DFT results

CrNiRh2 intermetallic (P4/mmm) was studied in r2SCAN meta-GGA, where its average volume per atom equals 12.9 Å³/atom.
Within r2SCAN+U ΔSCF, scaled to measurement, As1 B1 O3 Sr3 (P63/mmc) is found to have an estimated lowest Eu²⁺ 4f→5d absorption energy of 2.32 eV.
The (310) surface of AcAlO3 (Pm-3m) was studied in r2SCAN+rVV10, where its surface formation energy equals 2.04 J/m2.
A (130)-oriented surface of cesium calcium telluride (Cs2CaTe2) (Ibam) was studied in r2SCAN meta-GGA, where its surface formation energy equals 0.18 J/m2.
The (010) surface of CsSmCdSe3 (Cmcm) was studied in r2SCAN+rVV10 (remark: 4f levels left out), where its semilocal EA equals 0.86 eV and its ionization energy (IE) calculated with a semilocal XC functional equals 3.43 eV.
Within r2SCAN meta-GGA, calcium bismuth oxide (Ca2Bi2O5) (P-1) is found to have a magnetic moment of 0.00 μB per atom.
lithium magnesium manganese nitride (Li3MgMnN3) (R-3) was studied in r2SCAN meta-GGA, where its density ρ equals 3.00 g/cc, its energy relative to the most stable decomposition products equals 95 meV per atom and its cohesion energy equals 3.65 eV atom⁻¹.
The (221) surface of Ta3Sn (Pm-3n) was studied in r2SCAN meta-GGA, where its workfunction equals 4.05 eV.
Mg14GaAl (P-6m2) was studied in r2SCAN meta-GGA, where its E_form equals -0.01 eV atom⁻¹.
B1 O3 Tl3 (P63/m) was studied in DD-r2SCANH with spin-orbit coupling, where its calculated electronic band gap equals 2.48 eV.
Within r2SCAN meta-GGA, Er2AgAl3 (R-3m) is found to have an average volume per atom of 19.7 Å³/atom.
A (101)-oriented surface of L10 PdZn was studied in RPBE, where its C adsorption energy (RPBE) equals 4.384 eV, its RPBE E_ad(CH3) equals 1.27 eV and its RPBE adsorption energy difference ΔE_C − ΔE_CH3 equals 3.12 eV.
Within r2SCAN meta-GGA, a (101)-oriented surface of O8 Rb3 Ta1 (I-42m) is found to have a VBM depth below vacuum of 3.82 eV.
Ge1 Mg2 O4 (Fd-3m) was studied in evGW0 from r2SCAN, where its minimum vertical QP gap in eigenvalue-only self-consistent GW with fixed W (evGW0) equals 6.94 eV. In the lab, Ge1 Mg2 O4 (spinel, Fd-3m) shows an optical gap of 5.1 eV (film, spectroscopic ellipsometry).
Within HSE06 hybrid DFT, As1 Cd1 Ge1 P1 Sn1 (P1) is found to have a calculated electronic band gap of 0.06 eV.
A (120)-oriented surface of scandium silicide (Sc3Si) (P42/n) was studied in RPBE, where its N adsorption energy (RPBE) equals -2.93 eV.